We ran DFT-PBEsol on Ba2PbZrO6 [P4/mmm] (remark: doubtful) and found that its m_h* (harmonic average over directions) is 1.174 m0.
We ran RPBE on Ca2PbP2 [P-4m2] (remark: doubtful: the gap is so narrow that the bands may be inverted) and found that its m_h* (harmonic average over directions) is 0.390 m0.
When ordered WS1.5Te0.5 [P3m1] is calculated with hybrid DFT (HSE06), the calculated bandgap energy is 0.90 eV.
When a nanosheet of molybdenum ditelluride (MoTe2) (ε_biax = -1.6% in plane) is calculated with WC, the E_vac − E_F is 4.47 eV.
When AgScF4 [R-3m] is calculated with DFT-PBE, the softest optical mode frequency at q = 0 (negative if unstable) is 73.11 cm⁻¹.
When PbSnSe2 [R-3m] is calculated with DFT (r2SCAN), the atomic volume is 28.4 Å³ per atom.
We ran DFT-PBEsol on ScCu2AlO4 [P-3m1] and found that its calculated bandgap energy is 1.72 eV.
When ordered Ga0.5Al0.5As0.5Sb0.5 [R3m] is calculated with HSE06@PBE, the calculated bandgap energy is 1.04 eV.